Calculated properties

Q: What does r2SCAN give for AgBTeSe (I2₁2₁2₁, no. 24)?
A: The formation energy is 0.0 eV atom⁻¹.

Task: estimate the HSE06 result for AcAg₂BS₄ (I222, no. 23) (uniaxially strained by -1.2% along [100]).
Answer: calculated band gap E_g 1.5 eV

Task: estimate the PET-MAD-S 1.6+D3(BJ) (machine-learned potential) result for MgY₂Te₄ (R-3m, no. 166) (remark: without LO-TO splitting).
Answer: highest-frequency Γ mode without LO–TO splitting 236 cm⁻¹

Task: estimate the HSE06 result for Ti5VCN5 (P3m1).
Answer: calculated band gap E_g 0.0 eV

Q: What does vdW-DF2 give for Ga₂PAs (P3m1, no. 156) (under biaxial strain of -0.5% in the (0001) plane)?
A: The strain energy E_s is 0.537 meV atom⁻¹ and the mean in-plane stress σ_∥ (positive = tensile) is -0.725 GPa.

Q: What does PBEsol give for Ti₃Ir₂NiInAl₂ (Amm2, no. 38)?
A: The Θ_D (elastic) is 408.6 K.

Measurements on ZrO2 (tetragonal, P42/nmc) find a smallest direct gap of 5.87 eV (film, nanostructure, 5 nm layers in Al2O3 nanolaminate, Al2O3 absorption subtracted, optical transmission and reflection).
Q: What does HSE06 give for ZrO2 (P42/nmc) (+2% uniaxial strain along [001], other dimensions held)?
A: The calculated lowest direct band-gap energy E_dir is 5.840 eV.

Q: What does PBEsol give for LiHf₂N₃ (P-3m1, no. 164)?
A: The static ε_r is 31.